Simulation summary

isolated Au adatom on strained Cu(100) (in-plane ε$_{xx}$ = ε$_{yy}$ = −3%) by transition-state theory on r2SCAN+rVV10 (remark: not checked against measurements; the prefactor is assumed, and may be tenfold off) -> rate per path of exchange with a surface atom (25 °C) 5.1e-07 s⁻¹, rate per path of exchange with a surface atom (100 °C) 0.0028 s⁻¹, rate per path of exchange with a surface atom (250 °C) 50 s⁻¹, rate per path of exchange with a surface atom (400 °C) 11000 s⁻¹
single Mo adatom on Al(111) with Pd in a quarter of its top layer by transition-state theory on PBEsol with r2SCAN+rVV10's prefactor (remark: not checked against measurements; the adatom is partly embedded, or the surface buckles under it; functionals disagree on its spin; the added element's arrangement is assumed; the prefactor is assumed, and may be tenfold off; only a scale, as the barrier is under 3 kT) -> rate per path of exchange with a surface atom (25 °C) 1.9e+12 s⁻¹, rate per path of exchange with a surface atom (100 °C) 2.3e+12 s⁻¹, rate per path of exchange with a surface atom (250 °C) 2.9e+12 s⁻¹, rate per path of exchange with a surface atom (400 °C) 3.3e+12 s⁻¹